Computed values

Na2Zn3Sn2S8 (P-4) / r2SCAN meta-GGA / formation energy -0.8 eV per atom
SrCa₃Y₂Hf₈Cu₃Te₆ (I4/mmm) / r2SCAN meta-GGA / formation energy -1.0 eV per atom